Computed values

Calculations on the initially bare (100) surface of ZrN after replacing 2.4 N per nm² with 3 Cl each (cell area 0.84 nm²) with r²SCAN+rVV10 (remark: from a provisional projection) yield a ⟨ICOHP⟩ of Cl–Zr bonds, added Cl bound to 4 Zr of -1.76 eV and a mean ICOBI per Cl–Zr bond, added Cl with 4 Zr neighbors of 0.27.